compound  system  theory  remark  result
bare (110) surface of rutile GeO2  etch step *GeF + HF(g) → *GeF-F + H (on 1 O) (HF splitting its H-F bond; once the site has reacted with 1 HF), 1.07 nm² cell  r2SCAN+rVV10  sensitive to the slab's thickness  energy of the highest occupied state of the initial slab, referenced to vacuum -8.20 eV; lowest unoccupied level of the slab relative to the vacuum level before reaction -5.90 eV
hydrogen-terminated 4H-SiC(11-20) surface  neutral P atom on C's site, 1.07 nm² cell  r2SCAN+rVV10  its k-points omit Γ, so the gap may be too wide  slab HOMO level with P in the outermost atomic layer, relative to vacuum -3.81 eV; lowest unoccupied level of the slab with P in the top atomic layer, relative to vacuum -2.65 eV; E_HOMO − E_vac of the slab with P in the second atomic layer -3.53 eV; LUMO level of the slab with P one layer below the top atomic layer (vacuum level = 0) -2.41 eV
α-cristobalite SiO2(101) slab terminated by 4.9 single Si–OH groups per nm² of surface  etch step (*NH)2(*O)SiF + CH3F(g) → (*NH)2SiF2 + *OCH3 (CH3F breaking the Si-O back bond; NH in place of two of the site's O neighbours), 1.63 nm² cell  r2SCAN+rVV10  -  energy of the highest occupied state of the initial slab, referenced to vacuum -7.32 eV; lowest unoccupied level of the slab relative to the vacuum level before reaction -1.47 eV; slab HOMO energy vs. vacuum after reaction, with any gas-phase product removed -7.27 eV; position of the slab's lowest empty electronic level after the step and loss of any gaseous product (vacuum level set to zero) -1.39 eV
Ge(110), with one H on each top Ge atom  etch step (*Ge)(*GeH)2Ge(NH2) + HF(g) → (*Ge)(*GeH)GeF(NH2) + *GeH2 (HF breaking the Ge-Ge chain bond), 1.36 nm² cell  r2SCAN+rVV10  its k-points omit Γ, so the gap may be too wide  energy of the highest occupied state of the initial slab, referenced to vacuum -5.06 eV; lowest unoccupied level of the slab relative to the vacuum level before reaction -2.93 eV
H-terminated diamond(100)-(2×1), one H per dimer atom  etch step (*C)2(*CH)CH + NF2(g) → (*C)2(*CH)C• + NHF2(g) (NF2• taking H), 1.01 nm² cell  r2SCAN+rVV10  its k-points omit Γ, so the gap may be too wide  energy of the highest occupied state of the initial slab, referenced to vacuum -4.66 eV; lowest unoccupied level of the slab relative to the vacuum level before reaction -0.30 eV; slab HOMO energy vs. vacuum after reaction, with any gas-phase product removed -4.33 eV
bare β-Si3N4(0001)  reaction Ti(NMe2)4 → Ti(NMe2)3* + NMe2* (dissociative adsorption), 1.50 nm² cell  r2SCAN+rVV10  -  energy of the slab's highest occupied state with respect to vacuum prior to reaction -6.21 eV; slab LUMO energy relative to vacuum before the reaction step -3.34 eV; change in the supercell dipole moment along the outward surface normal from the pre-reaction surface to the TS 1.72 e Å
slab of Si(111) whose top-layer atoms are each capped with one H  etch step (*Si)GeF3 → *SiF + GeF2(g) (GeF2 leaving), 1.15 nm² cell  r2SCAN+rVV10  its k-points omit Γ, so the gap may be too wide  slab HOMO energy vs. vacuum after reaction, with any gas-phase product removed -5.25 eV
Si0.5Ge0.5(100)-(2×1), with one H on each dimer atom  etch step Cl2(g) → Cl (on a further Si) + Cl (on the site's neighbour Si), with the surface's Si-Si parted, and Si-H formed (the first reaction of Cl2 near the Si-Si back bond of (*GeH)(*Si)2SiH), near the site: one Si that starts bonded to Si at 2.35, Ge at 2.38, Ge at 2.40 and Ge at 2.41 Å, 1.22 nm² cell  r2SCAN+rVV10  its k-points omit Γ, so the gap may be too wide; one random arrangement of the alloy  energy of the highest occupied state of the initial slab, referenced to vacuum -5.06 eV; lowest unoccupied level of the slab relative to the vacuum level before reaction -3.37 eV